{"compound": "single gas-phase pair of neutral Lu and Hg atoms", "system": "lowest-lying state found, measured from the free-atom dissociation limit", "method": "scalar-relativistic CCSD(T)", "remark": "not checked against measurements", "interaction energy (1.5 Å apart) [eV]": 37.04, "interaction energy (1.6 Å apart) [eV]": 25.30, "interaction energy (1.8 Å apart) [eV]": 11.77, "interaction energy (2 Å apart) [eV]": 5.373, "interaction energy (2.2 Å apart) [eV]": 2.255, "interaction energy (2.4 Å apart) [eV]": 0.746}